First-principles data

hydroxylated (101) face of α-cristobalite SiO2 with 4.9 OH nm⁻² present as single silanols, band of the O-H stretch of weakly hydrogen-bonded OH bonded to Si (the lower in wavenumber of 2 such; one mode per cell) at the reacting site before the step O-H* + BCl3 → O-BCl2* + HCl, 1.6 nm² cell by GGA-PBEsol (remark: not checked against measurements) → infrared intensity (per cell, field normal to the surface) 15 km/mol
Ru(0001), with a full layer of H in fcc hollows, N atom (in C16H40N4Ta, which has no bond to the surface; bonded to H, 2 C and Ta) of reacted Ta(NtBu)(NEt2)3 (turned into C16H40N4Ta (with H from the slab, with no bond to the surface)), coverage 0.63 per nm² by PBEsol ΔSCF on r2SCAN+rVV10 geometries (remark: its lab check passed, but had no case like this; other products may be lower; the hole is probably overscreened in this small cell) → core-level N 1s binding energy (from the Fermi level, calibrated to one measured line) 400.77 eV
polar orthorhombic (Pca21) Hf0.5Zr0.5O2 with Er on 6.25% of the cation sites and compensating vacancies on 1.56% of the O sites, (001) film at +2% biaxial strain, one quasi-random Hf15Zr15Er2O63 cell, lowest unconstrained path found for polarization reversal in 32 formula units by HSE06 on r2SCAN+rVV10 geometries (remark: 4f levels left out) → calculated band gap (at the transition state) 5.00 eV
gaseous La(NHMe)3, name: tris(methylamido)lanthanum by ωB97X-D3(BJ) → zero-point energy 4.315 eV
ordered In0.25Al0.75As (No. 215), Ru on the In site, an ordered alloy, in the growth that favours it most, with chemical potentials relative to the elements of -0.6 eV for Ru and -0.41 eV for In by r2SCAN with HSE06 band edges (remark: an unsure finite-size correction; not checked against measurements) → formation energy with Fermi level at valence band top (charge -3) 9.05 eV
single F atom inserted into amorphous Ta75Si25, in one cell, at the most stable site, with nearby atoms Ta 2.09, Ta 2.17, Ta 2.21, Ta 2.22 Å away, without zero-point energy by RPBE on rescaled r2SCAN geometries (remark: not checked against measurements; a learned potential made the glass) → solution energy at the most stable site (per atom, from F2 gas) -1.66 eV
free-standing fluorite (Fm-3m) CeO2(110) slab with 8 cation layers, with 2 NH3 taken up on each face per 42 Å² cell by LDA on r2SCAN+rVV10 geometries (remark: not checked against measurements; sensitive to the arrangement of H) → magnitude of the difference between its faces' vacuum levels 0.01 eV
H2O2 on hydroxyl-covered β-Ga2O3(010), terminal OH density 5.8 nm⁻², bridging OH density 5.8 nm⁻², coverage 0.73 per nm², intact by r2SCAN+rVV10 → deformation energy of the surface 0.25 eV, deformation energy of the adsorbate 0.04 eV, interaction energy of the deformed adsorbate and surface -1.52 eV, nonlocal dispersion term of the adsorption energy -0.23 eV, zero-point energy change on adsorption 0.09 eV, highest harmonic wavenumber of the adsorbate 3382 cm-1